Calculations on TaW3Si8 (I4/mmm, #139) (+1% strain applied along the [001] axis) with MACE-MPA-0 (machine-learned potential) yield a volume of 13.7 Å³/atom.
Calculations on Hf2TiMoSi4 (Pm, #6) ((001)-plane biaxial strain: -2%) with SevenNet-l3i5 (machine-learned potential) yield a volume of 15.6 Å³/atom.